Simulation summary

formula  case  functional  remark  result
bare m-HfO₂(1̄11) surface  C atom (bonded to 3 H and C; one of 2 alike) of intact adsorbed ZnEt2, coverage 0.76 per nm²  HSE06 ΔSCF on r2SCAN+rVV10 geometries  not checked against measurements  core-level C 1s binding-energy shift (relative to C bonded to 3 H and C in gaseous ZnEt2) -0.56 eV
α-cristobalite SiO₂(101) surface with 4.9 single silanol groups per nm²  C atom (in a molecule with no bond to the surface; bonded to 2 H and 2 C) of intact adsorbed (2,4-dimethylpentadienyl)(ethylcyclopentadienyl)ruthenium, coverage 0.61 per nm²  r2SCAN ΔSCF on r2SCAN+rVV10 geometries  not checked against measurements  core-level C 1s binding-energy shift (relative to C bonded to 2 H and 2 C in gaseous Ru(EtCp)(dmpd)) 0.04 eV; initial-state part of the C 1s shift (relative to C bonded to 2 H and 2 C in gaseous Ru(EtCp)(dmpd)) 0.55 eV; final-state (screening) part of the C 1s shift (relative to C bonded to 2 H and 2 C in gaseous Ru(EtCp)(dmpd)) -0.51 eV
clean Si(100)-p(2×2) surface with asymmetric dimers  C atom (in CH3; bonded to 3 H, and to Si of the surface) of reacted ZnMe2 (split into CH3Zn (on Si) and CH3 (on Si)), coverage 0.85 per nm²  HSE06 ΔSCF on r2SCAN+rVV10 geometries  not checked against measurements; other products may be lower  core-level C 1s binding-energy shift (relative to C bonded to 3 H and Zn in gaseous ZnMe2) -0.37 eV
bare Ru(0001)  C atom (in CH3In; bonded to 3 H and In) of reacted InMe3 (split into CH3In (on Ru) and 2 × CH3 (on Ru)), coverage 0.99 per nm²  r2SCAN ΔSCF on r2SCAN+rVV10 geometries  not checked against measurements; other products may be lower; the hole is probably overscreened in this small cell; a charge-transfer final state, so the main line may lie higher  chemical shift ΔEb of the C 1s core level, vacuum-referenced by adding the adsorbate-free surface's work function, relative to C bound to 3 H and In in an isolated In(CH3)3 molecule -0.60 eV; final-state (screening) part of the C 1s shift (relative to C bonded to 3 H and In in gaseous InMe3, after adding the adsorbate-free surface's work function) -2.02 eV
Mo(110)-(2×1)-O (θ = 1/2, 3-fold hollow sites)  C atom (bonded to 2 H, C and S) of intact adsorbed BuSH, coverage 0.89 per nm²  RPBE ΔSCF on r2SCAN+rVV10 geometries  not checked against measurements; at best metastable, as a reacted form is lower  core-level C 1s binding-energy shift (relative to C bonded to 2 H, C and S in gaseous BuSH, after adding the adsorbate-free surface's work function) -1.05 eV
Ir(111) with a quarter monolayer of O adsorbed at fcc hollows in a (2×2) pattern  C atom (bonded to O and 2 C) of intact adsorbed acetone, coverage 0.98 per nm²  RPBE ΔSCF on r2SCAN+rVV10 geometries  not checked against measurements  core-level C 1s binding-energy shift (relative to C bonded to O and 2 C in gaseous acetone, after adding the adsorbate-free surface's work function) -2.20 eV
clean surface of InGaZnO₄ in the amorphous phase  C atom (bonded to 2 H, O and C; C-O 1.46 Å, C-C 1.51 Å) of intact adsorbed Si(OEt)4, coverage 0.86 per nm²  PBEsol ΔSCF on r2SCAN+rVV10 geometries  not checked against measurements; one small patch, and a learned potential made the glass; at best metastable, as a reacted form is lower  core-level C 1s binding-energy shift (relative to C bonded to 2 H, O and C in gaseous Si(OEt)4) 0.24 eV
(0001)-oriented α-Al₂O₃ with its surface hydroxylated to 15.3 bridging OH per nm²  C atom (bonded to 3 H and C; one of 3 alike) of intact adsorbed GaEt3, coverage 0.73 per nm²  HSE06 ΔSCF on r2SCAN+rVV10 geometries  not checked against measurements  C 1s core-level shift (CLS) referenced to the C atom with 3 H and one C as neighbors in an isolated GaEt3 molecule -1.48 eV
bare CoSi2(111), ending in a Si-Co-Si trilayer  C atom (bonded to 2 C and N) of intact adsorbed aniline, coverage 0.91 per nm²  PBEsol ΔSCF on r2SCAN+rVV10 geometries  not checked against measurements  core-level C 1s binding-energy shift (relative to C bonded to N and 2 C in gaseous aniline, after adding the adsorbate-free surface's work function) -0.40 eV
4H-silicon carbide  Ga at the Si position (GaSi), 4H polytype, charge -1, on the Si site with 4 C at 1.89 to 1.90 Å, atom: C with 3 Si at 1.84 to 1.85 Å and 1 Ga at 2.00 Å, 2.0 Å from the defect  HSE06 ΔSCF on r2SCAN geometries  such values missed their lab check  ΔEB(C 1s) relative to the same site in the perfect lattice -0.95 eV; C 1s binding energy minus its site-averaged value in the defect-free lattice -0.93 eV
β-Si₃N₄(0001) surface with 6.0 NH₂ and 6.0 NH groups per nm²  C atom (in C2H10HfN3; bonded to 3 H and N; one of 2 alike) of the adsorbed product of the step N-Hf(NH2)(NMe2)2* + NH3 → N-Hf(NH2)2(NMe2)* + HNMe2 (earlier: Hf(NMe2)4 binds at N-H and loses NMe2 as HNMe2, then NH3 replaces the grafted group's NMe2 with NH2, releasing HNMe2), coverage 0.67 per nm²  HSE06 ΔSCF on r2SCAN+rVV10 geometries  not checked against measurements; the product may have lower forms  C 1s core-electron binding energy shift (ΔCEBE) relative to C coordinated by 3 H and one N in the free TDMAH molecule -1.87 eV
bare NiSi(010), in the setting Pnma, whose b is the shortest axis  C atom (bonded to H and C, and to Si of the surface; one of 2 alike) of intact adsorbed C2H2, coverage 0.89 per nm²  r2SCAN ΔSCF on r2SCAN+rVV10 geometries  not checked against measurements; the thin slab distorts; the surface is metastable, as it has a lower form  shift in carbon 1s binding energy from that of carbon bonded to hydrogen and carbon in C₂H₂ vapour, once the work function of the surface without the adsorbate is added -3.44 eV; initial-state part of the C 1s shift (relative to C bonded to H and C in gaseous C2H2, after adding the adsorbate-free surface's work function) 0.53 eV; final-state (screening) part of the C 1s shift (relative to C bonded to H and C in gaseous C2H2, after adding the adsorbate-free surface's work function) -3.97 eV